r²SCAN on r²SCAN+rVV10 geometries gives a surface O atom (bonded to 3 Hf, and to Cl of the adsorbate; 2.6 Å below the adsorbate-free surface's top heavy atom) beside intact adsorbed ClF3 on amorphous HfO$_2$ surface at a coverage of 6.7 F atoms per nm² (surface coverage 0.84 nm⁻²) (remark: one small patch, and a learned potential made the glass; the surface is metastable, as it has a lower form; partly dissociated, with a bond stretched by over 18%; at best metastable, as a reacted form is lower) a net Bader charge of the oxygen atom in the ground state of -1.16 e and a q$_{Bader}$(O) with the core hole (hole charge included) of -0.76 e.
r²SCAN on r²SCAN+rVV10 geometries predicts that a surface O atom (bonded to 2 Zr, and to Br of the adsorbate; 0.1 Å above the adsorbate-free surface's top heavy atom) beside reacted Br2 (split into Br (on Zr) and Br (on O and Zr)) on bare, unpassivated ($\bar{1}$11) surface of the monoclinic polymorph of ZrO$_2$ (surface coverage 0.75 nm⁻²) (remark: other products may be lower) has a net Bader charge of the oxygen atom in the ground state of -1.01 e and a q$_{Bader}$(O) with the core hole (hole charge included) of -0.67 e.